Computed values

Calculations on SnHf2SiO8 (space group P-1, no. 2) with HSE06@PBE yield a calculated minimum direct energy gap of 4.848 eV.